First-principles data

At the r2SCANh level, Hg7Zn24GeS32 [Cm] shows a net magnetization of 0.00 Bohr magnetons per atom.